Q: What does r2SCAN molecular dynamics give for the recoil ejection of HfF5 from the surface of rearranged form of fluorinated monoclinic HfO2(-111), with F, then modified (O replaced by 2 F: 1.5 per nm²) (Hf at z_top − 3.77 Å (z_top = highest atom), HfF5 kicked as one unit along the outward normal with its shared ligands, bonded to the surface via 2 Hf-O, 1 Hf-F and 5 F-Hf, A = 1.31 nm², T = 0 K, 13.84 eV recoil, single trajectory) (remark: may be off, as the trajectory didn't conserve energy well)?
A: The polar emission angle of HfF4 on clearing the surface is 31 deg, the lateral KE of the ejected HfF4 as it comes clear is 0.56 eV, the ro-vibrational KE of HfF4 upon detachment from the surface is 2.77 eV, the total kinetic energy of the slab atoms at the moment the HfF4 comes clear is 2.40 eV and the maximum slab-atom displacement d_max as the HfF4 clears the surface is 1.60 Å.

Q: What does r²SCAN give for an α-In2Se3-type monolayer of In2S2Se (S-In-S-In-Se from the bottom) (the polar form is the one with its fourfold metal below, in a form with sixfold metals and the middle anion off-centre, on the polar form's lattice) (remark: not checked against measurements)?
A: The energy relative to the polar phase is 53.79 meV per 5-atom cell.

Q: What does DD-PBE0 on HSE06 geometries give for the B_N-Mg_B complex in h-boron nitride [P63/mmc] (at the measured lattice, charge 0, spin 1/2, about C1 symmetry, nucleus: N with 3 B at 1.42 to 1.47 Å, 2.72 Å from the atom with the most spin)?
A: The ¹⁴N isotropic hyperfine coupling constant is 0.95 MHz, the dipolar hyperfine coupling T of ¹⁴N (A∥ = A_iso + 2T) is 1.73 MHz, the ¹⁴N nuclear quadrupole coupling constant is 0.49 MHz and the local spin population from Voronoi analysis is 0.031 electrons.

Q: What does HSE06 on r2SCAN geometries give for an In atom (bonded to 5 O; 3.31 Å from the defect) at an O vacancy holding two H (charge 0; as two H on metals; the missing O was bonded to 1 In and 2 Zn; nearest metals Zn at 1.9 Å, In at 2.1 Å, Zn at 2.1 Å, Zn at 2.8 Å and Zn at 3.0 Å) in amorphous In-Ga-Zn oxide (In:Ga:Zn = 5:1:6) (remark: such values missed their lab check, which had only other elements; a learned potential made the glass; includes a lasting rearrangement of the glass)?
A: The QCC C_Q for In-115 is 106 MHz.